First-principles data

When Ba2CuZn [R3m] is calculated with HSE06 hybrid DFT, the computed band gap is 0.00 eV.